At the SCAN level, RaSr$_2$Cd$_6$As$_6$ [P-31m, #162] (remark: doubtful: it includes the strain energy of another functional's geometry) shows a heat of formation of -0.70 eV atom⁻¹.
According to MACE-MPA-0 (machine-learned potential), Cr$_2$FePtNi$_2$ [P4mm, #99] has a heat of formation of 0.01 eV atom⁻¹.